Calculated properties

DFT-PBEsol gives VIrMn in P6_3/mmc, No. 194 a single-crystal elastic constant C33 of 617.4 GPa, a single-crystal elastic constant C44 of 125.2 GPa, a νH of 0.299, a longitudinal wave velocity of the polycrystalline aggregate of 6.032 km/s, a transverse elastic wave velocity in the polycrystal of 3.231 km/s and a ΘD (elastic) of 464.8 K.
DFT-PBEsol predicts that AgAuGa2Te4 in P1 has a G_VRH of 12.77 GPa, a VRH Young's modulus of 32.50 GPa, a νH of 0.273, a longitudinal wave velocity of the polycrystalline aggregate of 2.396 km/s, a transverse elastic wave velocity in the polycrystal of 1.339 km/s and a ΘD (elastic) of 146.4 K.
MACE-MPA-0 (machine-learned potential) predicts that PdCu4 in I4/m (+0.75% uniaxial strain along [001]) has a lowest zone-centre optic mode frequency (negative when imaginary) of 130.0 1/cm.
DFT-HSE06 predicts that FrYSe2 in R-3m, No. 166 has an E_form of -1.91 eV per atom.
DFT-HSE06 predicts that MgZr3N in Pmmm, No. 47 (external pressure of 4 GPa) has a lowest zone-centre optic mode frequency (negative when imaginary) of 150.2 1/cm.
rVV10 predicts that Ge3TeSe8 in R-3m, No. 166 has a bulk modulus B0 of 35 GPa.
HSE12 predicts that CuMnAs in P4/nmm, No. 129 (remark: not the ground state; doubtful: it relaxed to a cell whose proportions differ from the given one's by over 8%) has a computed VBM–CBM gap of 0.00 eV.
DFT (LDA) gives C2F6S in P2_1/m, No. 11 (external pressure of 3 GPa) a volume of 11.0 Å^3/atom.
DFT-r2SCAN predicts that TaIrGe in F-43m, No. 216 (-1% isotropic strain within the (110) plane) has a volume of 17.7 Å^3/atom.
MACE-MPA-0 (machine-learned potential) gives Al4TiO8 in C2/m (remark: without LO-TO splitting) a highest-frequency Γ mode without LO–TO splitting of 825 1/cm.
DFT-HSE06 gives ZnTeO4 in P2/c, No. 13 (external pressure of 8 GPa) a computed direct gap Eg,dir of 3.432 eV.
DFT-r2SCAN predicts that CaLaAuGa in F-43m, No. 216 has an E_form of -0.72 eV per atom.